Simulation summary

We ran PBEsol+D3(BJ) on a V_Mg⁰ center in Cd₂MgS₃ in P3m1, trigonal (relative to the pure elements, supercell of 24 atoms) (remark: doubtful: it includes the strain energy of another functional's geometry) and found that its formation energy is 6.0 eV.
When a V_N⁰ center (site 5 of 6) in InGa₅N₆ in P3m1, trigonal (relative to the pure elements, supercell of 36 atoms) is calculated with DFT-PBEsol (remark: doubtful: it includes the strain energy of another functional's geometry), the formation energy is 3.6 eV.
We ran DFT-PBE on a V_O⁰ center (site 2 of 4) in W₂ReO₉ in Cmmm, orthorhombic (relative to the pure elements, supercell of 24 atoms) and found that its formation energy is 4.1 eV.
We ran DFT-PBEsol on a neutral Sb vacancy (site 2 of 5) in InGa4Sb5 in Cm (30-atom cell, from the pure elements) (remark: doubtful) and found that its formation energy is 2.6 eV.
When a V_Ni⁰ center in ZrRuNiSi₂ in I4̄m2, tetragonal (relative to the pure elements, supercell of 25 atoms) is calculated with PET-OMat-S (machine-learned potential), the formation energy is 2.0 eV.
When a Vac_Nb⁰ center (site 2 of 2) in Nb₂WVO₈ in Cmm2, orthorhombic (relative to the pure elements, supercell of 24 atoms) is calculated with DFT-r2SCAN (remark: not the ground state; doubtful: it includes the strain energy of another functional's geometry), the formation energy is 4.2 eV.
When a neutral Li-on-P antisite in KLi2PS4 in I-42m (32-atom cell, from the pure elements) is calculated with optB86b-vdW (remark: doubtful: it includes the strain energy of another functional's geometry), the formation energy is 2.7 eV.
We ran DFT (LDA) on a neutral C vacancy in V3CN2 in P-3m1 (24-atom cell, from the pure elements) (remark: doubtful: it includes the strain energy of another functional's geometry) and found that its formation energy is 0.3 eV.
When a neutral Nb-on-Ta antisite in TaNb3N4 in Pmm2 (32-atom cell, from the pure elements) is calculated with DFT-PBEsol, the formation energy is -0.2 eV.
When a Geᵢ⁰ center in SnGe₂ in P6̄m2, hexagonal (in the tin-rich limit, using a cell of 36 atoms) is calculated with PET-OMat-S (machine-learned potential), the formation energy is 1.7 eV.
When a Cl_Br⁰ center in Li₂ClBr in P4/mmm, tetragonal (relative to the pure elements, supercell of 32 atoms) is calculated with PBE+D3(BJ) (remark: doubtful: it includes the strain energy of another functional's geometry), the formation energy is -0.4 eV.
When a neutral Sb vacancy in zinc-blende GaSb in F-43m (32-atom cell, Sb-rich) is calculated with PET-OMat-S (machine-learned potential), the formation energy is 2.7 eV.
When a neutral Mg vacancy in Mg2SSe in P-4m2 (32-atom cell, from the pure elements) is calculated with DFT-PBE, the formation energy is 5.5 eV.
We ran PET-OMat-S (machine-learned potential) on a Ni_Fe⁰ center (next to 6 Fe and 6 Ni) in NiFe in Fmmm, orthorhombic (in the nickel-rich limit, using a cell of 32 atoms) and found that its formation energy is -0.3 eV.
We ran r2SCAN+D4 on a V_O⁰ center (next to 1 Mg, 1 Si and 2 Zn) in MgZnSiO₄ in Imma, orthorhombic (relative to the pure elements, supercell of 28 atoms) and found that its formation energy is 5.7 eV.
When a V_Sc⁰ center (site 1 of 2) in Sc₂PbSnO₆ in R3, rhombohedral (relative to the pure elements, supercell of 30 atoms) is calculated with DFT (LDA) (remark: doubtful: it includes the strain energy of another functional's geometry), the formation energy is 10.1 eV.
We ran DFT-PBE on an As_P⁰ center in CuPt-ordered In₂PAs in R3m, rhombohedral (relative to the pure elements, supercell of 28 atoms) (remark: doubtful: it includes the strain energy of another functional's geometry) and found that its formation energy is 0.1 eV.
When a Moᵢ⁰ center in Mo₃ReS₈ in Pmm2, orthorhombic (relative to the pure elements, supercell of 24 atoms) is calculated with MACE-MPA-0 (machine-learned potential) (remark: doubtful: it includes the strain energy of another functional's geometry), the formation energy is 1.2 eV.
When an Inᵢ⁰ center in CdZnIn₄O₈ in F4̄3m, cubic (relative to the pure elements, supercell of 28 atoms) is calculated with SevenNet-l3i5 (machine-learned potential), the formation energy is 3.3 eV.
We ran PBEsol+D3 on a Hᵢ⁰ center in GaAs in Cmc2₁, orthorhombic (+1% biaxial (101̄0) strain, 32-atom supercell, As-rich conditions) (remark: doubtful: it includes the strain energy of another functional's geometry) and found that its formation energy is 1.6 eV.
We ran PET-OMat-S (machine-learned potential) on a V_S⁰ center in 2H-MoS₂ in P6₃/mmc, hexagonal (in the sulfur-rich limit, using a cell of 24 atoms) (remark: doubtful: it includes the strain energy of another functional's geometry) and found that its formation energy is 2.8 eV.
When a V_Al⁰ center (next to 6 Al and 6 Ni) in Ni₂Al₅ in P6₃/mmc, hexagonal (in the nickel-rich limit, using a cell of 28 atoms) is calculated with DFT (LDA) (remark: doubtful: it includes the strain energy of another functional's geometry), the formation energy is 0.6 eV.
When a Se_S⁰ center (site 1 of 5) in Mo₄S₅Se₃ in Pm, monoclinic (relative to the pure elements, supercell of 24 atoms) is calculated with DFT (LDA) (remark: doubtful: it includes the strain energy of another functional's geometry), the formation energy is 0.7 eV.
When an Oᵢ⁰ center in L12 Ag₃In (in the indium-rich limit, using a cell of 32 atoms) is calculated with SevenNet-l3i5 (machine-learned potential), the formation energy is -0.5 eV.